Computed values

## LaYO2(O2) (Cm)
r²SCAN results
maximum directional lattice thermal conductivity at 300 K from the Boltzmann transport equation with r2SCAN: 9.39 W/(m·K)

## SrO3 (No. 41)
r²SCAN results
ρ: 3.95 g cm⁻³
E_compound − E_competing phases: 73 meV per atom
cohesive energy: 4.06 eV/atom